Calculated properties

hydroxylated m-ZrO₂(-111) at a bridging OH coverage of 4.5 nm⁻², C atom (bonded to 3 H and Si; one of 3 alike) of intact adsorbed SiMe3Cl, coverage 0.75 × 10¹⁴ cm⁻² / r2SCAN ΔSCF on r2SCAN+rVV10 geometries (remark: not checked against measurements; at best metastable, as a reacted form is lower) / ΔBE(C 1s) vs. C bonded to 3 H and 1 Si in Me3SiCl(g) -0.30 eV / initial-state part of the C 1s shift (relative to C bonded to 3 H and Si in gaseous SiMe3Cl) 0.50 eV / final-state (screening) part of the C 1s shift (relative to C bonded to 3 H and Si in gaseous SiMe3Cl) -0.80 eV
α-cristobalite SiO₂(101) surface with 4.9 single silanol groups per nm², C atom (bonded to 2 H, O and C; one of 4 alike) of intact adsorbed Hf(OEt)4, coverage 0.61 × 10¹⁴ cm⁻² / HSE06 ΔSCF on r2SCAN+rVV10 geometries (remark: not checked against measurements; at best metastable, as a reacted form is lower) / core-level C 1s binding-energy shift (relative to C bonded to 2 H, O and C in gaseous Hf(OEt)4) -0.43 eV